{"compound": "monoclinic BaHgMnBr4", "space_group": "P21/m", "method": "r²SCAN+U+rVV10", "electron effective mass [m_e]": 1.90}
{"compound": "KLiO", "space_group": "Cmce", "method": "DFT-r2SCAN", "electron effective mass [m_e]": 0.48}
{"compound": "monoclinic C5H5F3N2O3", "space_group": "P21/c", "method": "r²SCAN+rVV10", "electron effective mass [m_e]": 4.90}
{"compound": "CaIrO3-type MgGeO3", "method": "DFT-r2SCAN", "electron effective mass [m_e]": 0.32}
{"compound": "triclinic C5H8N12O5", "space_group": "P-1", "method": "r²SCAN+rVV10", "electron effective mass [m_e]": 19.00}
{"compound": "monoclinic MnP4O12", "space_group": "P21", "method": "r²SCAN+U", "electron effective mass [m_e]": 9.50}
{"compound": "monoclinic FrH4I3", "space_group": "C2/m", "method": "r²SCAN+rVV10", "electron effective mass [m_e]": 0.86}
{"compound": "tetragonal CoFeAlO4", "space_group": "P41", "method": "r²SCAN+U", "electron effective mass [m_e]": 14.00}
{"compound": "orthorhombic ordered Ac2Se0.5S2.5", "space_group": "Immm", "method": "r²SCAN+rVV10", "electron effective mass [m_e]": 0.49}
{"compound": "triclinic In(SeO3)F", "space_group": "P-1", "method": "DFT-r2SCAN", "electron effective mass [m_e]": 0.84}
{"compound": "monoclinic KMgAsSe3", "space_group": "P21/m", "method": "r²SCAN+rVV10", "electron effective mass [m_e]": 0.31}
{"compound": "triclinic C8H12FNO4S", "space_group": "P-1", "method": "r²SCAN+rVV10", "electron effective mass [m_e]": 9.00}